{"compound": "model 2 of an O vacancy with added 2 H near the a-SiO₂/a-InGaZnO₄ interface", "system": "2.3 Å into the amorphous InGaZnO4 from interface 1", "method": "HSE", "remark": "one site in one model; the defect moves or rebonds away from this site; an unsure charge correction; a lower structure may be missing; the passivant doesn't stay bonded at the defect; its depth differs with its charge; not checked against measurements", "binding energy (positive if bound) relative to 2 separate atoms of interstitial H 5.0 Å into the amorphous InGaZnO₄, Fermi level at the VBM of amorphous InGaZnO₄ [eV]": 0.27, "BE (positive if bound) vs. 2 separate interstitial H 5.0 Å into a-InGaZnO₄, EF at the a-InGaZnO₄ gap centre [eV]": 0.27, "Eb (positive = bound) vs. 2 isolated interstitial H atoms 5.0 Å into a-InGaZnO₄, EF at the CBM of a-InGaZnO₄ [eV]": 0.27}